Si-B-Al-Y-O-N glass (cation ratio Si:B:Al:Y = 71:13:8:8, N/(N+O) = 0.4) by r²SCAN (remark: a learned potential made the glass) → ε(0) 6.61
amorphous Hf70Al25Si5 oxynitride with 50% N by r2SCAN+rVV10 (remark: a learned potential made the glass) → volumetric mass density 8.281 g/cm^3, Young modulus 162 GPa, average cation coordination 5.34, average nearest-neighbor bond length 2.064 angstrom, ΔEf -2.53 eV per atom
LaTiLuOx glass (La:Ti:Lu = 51:35:14) by r2SCAN+rVV10 (remark: a learned potential made the glass) → volumetric mass density 5.952 g/cm^3, Young modulus 99.4 GPa, average cation coordination 6.36, average nearest-neighbor bond length 2.296 angstrom, ΔEf -3.65 eV per atom
Ga–As–Se glass (30 at.% Ga, 15 at.% As and 55 at.% Se) by r2SCAN with HSE06's shift (remark: a learned potential made the glass; this method failed a lab check: Tauc gap, between like materials) → calculated Tauc gap 1.61 eV